α-AlF3(01-12) with one added AlF3 unit, reaction AlBr2* + F* + HBr(g) → AlBr3* + HF(g) at the added Al atom (originally bonded to 5 F), 1.92 nm² cell by ωB97M-V//r²SCAN+rVV10 (remark: not checked against measurements; a state may be metastable) -> reaction energy of the ligand's uptake 0.48 eV
fluorinated α-Al2O3(0001), with 15.3 F per nm², reaction Al(acac)* + F* + Hacac(g) → Al(acac)2* + HF(g) at a top Al atom (originally bonded to 3 O and 3 F), 1.37 nm² cell by rev-vdW-DF2//r²SCAN+rVV10 (remark: not checked against measurements; a state may be metastable) -> reaction energy of the ligand's uptake -0.24 eV
β-phase ZrF4(100), reaction Zr* + F* + HCl(g) → ZrCl* + HF(g) at a top Zr atom (originally bonded to 6 F), A = 1.54 nm² per surface cell by RPBE//r²SCAN+rVV10 (remark: not checked against measurements) -> reaction energy of the ligand's uptake 0.38 eV
ZnCl2(100) (δ polymorph), reaction Zn* + en(g) → Zn(en)* (en = ethylenediamine) at a top Zn atom (originally bonded to 4 Cl), A = 1.82 nm² per surface cell by rev-vdW-DF2//r²SCAN+rVV10 (remark: not checked against measurements) -> reaction energy of the ligand's uptake -1.24 eV
HfF4 (100) surface, reaction Hf* + F* + Hacac(g) → Hf(acac)* + HF(g) at a top Hf atom (originally bonded to 6 F), A = 1.52 nm² per surface cell by HSE06-D3(BJ)//r²SCAN+rVV10 (remark: not checked against measurements) -> reaction energy of the ligand's uptake -1.23 eV
clean In2O3(111) surface of the bixbyite phase, reaction In* + Hdmae(g) → In(dmae)* + H* (on O) (dmae = 2-dimethylaminoethoxide) at a top In atom (originally bonded to 5 O), A = 1.78 nm² per surface cell by RPBE//r²SCAN+rVV10 (remark: not checked against measurements) -> reaction energy of the ligand's uptake -0.73 eV
clean a-HfO2, reaction Hf(Me2amd)2* + H(Me2amd)(g) → Hf(Me2amd)3* + H* (on O) (Me2amd = N,N'-dimethylacetamidinate) at a top Hf atom (originally bonded to 5 O), A = 1.19 nm² per surface cell by RPBE//r²SCAN+rVV10 (remark: not checked against measurements; a state may be metastable; crowded by its periodic images; one patch of a glass that a learned potential made; the last uptake includes an O atom's return to its site) -> reaction energy of the ligand's uptake -0.22 eV
clean (101) surface of anatase TiO2, reaction Ti(HCOO)* + HCOOH(g) → Ti(HCOO)2* + H* (on O) at a top Ti atom (originally bonded to 5 O), A = 1.55 nm² per surface cell by HSE06-D3(BJ)//r²SCAN+rVV10 (remark: not checked against measurements; a state may be metastable) -> reaction energy of the ligand's uptake -0.92 eV
amorphous GaF3, reaction Ga(hfac)2* + F* + Hhfac(g) → Ga(hfac)3* + HF(g) at a top Ga atom (originally bonded to 5 F), 1.39 nm² cell by rev-vdW-DF2//r²SCAN+rVV10 (remark: not checked against measurements; a state may be metastable; crowded by its periodic images; one site of one small amorphous model) -> reaction energy of the ligand's uptake 0.79 eV
HfF4 (100) surface, reaction HfCl3* + F* + SiCl4(g) → HfCl4* + SiFCl3(g) at a top Hf atom (originally bonded to 6 F), A = 1.52 nm² per surface cell by ωB97M-V//r²SCAN+rVV10 (remark: not checked against measurements; a state may be metastable) -> reaction energy of the ligand's uptake 0.31 eV
MnCl2 (10-14) surface, reaction Mn(PMe3)* + PMe3(g) → Mn(PMe3)2* at a top Mn atom (originally bonded to 5 Cl), A = 1.58 nm² per surface cell by ωB97M-V//r²SCAN+rVV10 (remark: not checked against measurements; a state may be metastable) -> reaction energy of the ligand's uptake -0.60 eV
LaF3 (0001) surface, reaction La(hfac)2* + F* + Hhfac(g) → La(hfac)3* + HF(g) at a top La atom (originally bonded to 9 F), A = 1.33 nm² per surface cell by RPBE//r²SCAN+rVV10 (remark: not checked against measurements; a state may be metastable; crowded by its periodic images) -> reaction energy of the ligand's uptake 2.38 eV
InF3 (01-12) surface, reaction In* + F* + Sn(acac)2(g) → In(acac)* + SnF(acac)(g) at a top In atom (originally bonded to 6 F), A = 1.17 nm² per surface cell by r²SCAN+rVV10 (remark: not checked against measurements) -> reaction energy of the ligand's uptake -0.64 eV
clean β-Ga2O3(010) surface, reaction Ga(hfac)2* + Hhfac(g) → Ga(hfac)3* + H* (on O) at a top Ga atom (originally bonded to 3 O), A = 1.37 nm² per surface cell by RPBE//r²SCAN+rVV10 (remark: not checked against measurements; a state may be metastable; crowded by its periodic images; the surface is metastable, as it has a lower form) -> reaction energy of the ligand's uptake 0.79 eV
F-covered monoclinic HfO2(-111), 18.3 F atoms/nm², reaction Hf(Me2amd)* + F* + H(Me2amd)(g) → Hf(Me2amd)2* + HF(g) (Me2amd = N,N'-dimethylacetamidinate) at a top Hf atom (originally bonded to already come out onto the surface, 6.3 Å from its site, and has 6 F), reconstructed surface, 1.31 nm² cell by RPBE//r²SCAN+rVV10 (remark: not checked against measurements; includes a rearrangement of the surface; the surface has many rebuilt forms, and lower ones may exist; the surface is metastable, as it has a lower form) -> reaction energy of the ligand's uptake 0.05 eV
YF3 (010) surface, reaction Y* + F* + Si(CH3)3(OCH3)(g) → Y(OCH3)* + SiF(CH3)3(g) at a top Y atom (originally bonded to 8 F), A = 1.66 nm² per surface cell by ωB97M-V//r²SCAN+rVV10 (remark: not checked against measurements) -> reaction energy of the ligand's uptake -0.02 eV